{"formula": "film of TiW(100) [bcc (100)] on germanium(100)", "xc": "r2SCAN+rVV10 with HSE06 band edges", "remark": "this method failed a lab check: a barrier's change between two metals on one substrate", "electron barrier [eV]": 0.72, "hole barrier [eV]": -0.05}
{"formula": "P_Si substitutional impurity at the interface between TiC(111) and 4H-SiC(0001)", "case": "2D concentration of 3.05×10¹⁴ atoms per cm²", "xc": "HSE06", "remark": "the cell has a built-in field; a lone dopant may differ; an idealized interface; the same calculation in r2SCAN failed its lab check on Si and Ge", "electron barrier [eV]": 0.88, "hole barrier [eV]": 2.26}
{"formula": "CuAu(101) deposited on zinc oxide (11−20)", "xc": "r2SCAN+rVV10 with HSE06 band edges", "electron barrier [eV]": 0.48}
{"formula": "gallium telluride monolayer supported on rhodium(110)", "xc": "r2SCAN+rVV10 with HSE06 band edges", "remark": "the sheet didn't stay whole; this method failed a lab check: a barrier's change between two contacts, against spectra", "electron barrier [eV]": 0.851, "hole barrier [eV]": 1.272}
{"formula": "film of scandium antimonide (100) on neodymium diselenide (100)", "xc": "r2SCAN+rVV10 with HSE06 band edges", "remark": "this method failed a lab check: a barrier's change between two metals on one substrate; 4f levels left out", "electron barrier [eV]": -0.09, "hole barrier [eV]": 0.53}
{"formula": "zinc telluride (001)–yttrium dodecaboride interface", "xc": "r2SCAN with HSE06 band edges", "remark": "this method failed its lab check", "electron barrier [eV]": 0.35, "hole barrier [eV]": 1.61}
{"formula": "AuCu3 on ZnO(0001)", "xc": "r2SCAN with HSE06 band edges", "remark": "this method failed its lab check", "electron barrier [eV]": -0.25, "hole barrier [eV]": 2.75}
{"formula": "silicon(110)–titanium monosilicide interface, with segregated Ge", "xc": "r2SCAN with HSE06 band edges", "remark": "this method failed its lab check", "electron barrier [eV]": 0.44, "hole barrier [eV]": 0.68}
{"formula": "zinc oxide (000-1)–Pt5Ga3 interface", "xc": "r2SCAN with HSE06 band edges", "remark": "this method failed its lab check", "electron barrier [eV]": 0.36, "hole barrier [eV]": 2.14}
{"formula": "diamond(100)–RuGa interface", "xc": "r2SCAN with HSE06 band edges", "remark": "this method failed its lab check", "electron barrier [eV]": 4.51, "hole barrier [eV]": 0.79}
{"formula": "Dy0.7Hf0.3O1.65 on molybdenum disulfide monolayer", "xc": "r2SCAN with hybrid band edges", "remark": "a learned potential made the glass; this method failed its lab check; 4f levels left out", "electron barrier [eV]": 3.273, "hole barrier [eV]": 0.509}
{"formula": "film of palladium(100) on BaAgP(10-10)", "xc": "r2SCAN+rVV10 with HSE06 band edges", "remark": "this method failed a lab check: a barrier's change between two metals on one substrate", "electron barrier [eV]": 0.60, "hole barrier [eV]": 0.14}